Computed values

DFT (r2SCAN) predicts that GaAuO2 (space group No. 166) (temperature: 300) has a κL along the highest-κ direction at 300 K (r2SCAN, BTE) of 27.69 W m⁻¹ K⁻¹, a lattice contribution to the thermal conductivity at 300 K (directional average, single isotope per element, r2SCAN + BTE) of 22.73 W m⁻¹ K⁻¹, a 4ph scattering rate Γ_4ph normalised by the total rate for heat-carrying modes at 300 K (BTE with r2SCAN force constants) of 14.0 %, a Λ50 at 300 K (phonon BTE, r2SCAN) of 58.4 nm, a lattice thermal conductivity κa at 300 K from r2SCAN BTE calculations of 20.07 W m⁻¹ K⁻¹ and a κ_lat,b (300 K, BTE, r2SCAN) of 20.07 W m⁻¹ K⁻¹.